Simulation summary

| Compound | Space group | Case | Method | Static relative permittivity supplied to AMSET | Polar phonon effective energy ħω_eff [meV] |
|---|---|---|---|---|---|
| AgHgInSe3 | No. 20 | temperature: 600, bands: hse06, carriers: electrons, doping: 19 | phonons at Γ and the response to a field (r2SCAN+rVV10) | 12.5 | 12 |
| Cu4WO5 | No. 82 | temperature: 600, bands: hse06, carriers: holes, doping: 19 | phonons at Γ and the response to a field (r2SCAN+U) | 7.6 | 36 |
| LiCu2TaTe4 | No. 111 | temperature: 600, bands: hse06, carriers: holes, doping: 19 | phonons at Γ and the response to a field (r2SCAN+rVV10) | 7.5 | 28 |
| ZrPtSi | F-43m | temperature: 300, bands: hse06, carriers: holes, doping: 19 | phonons at Γ and the response to a field (r2SCAN) | 18.8 | 29 |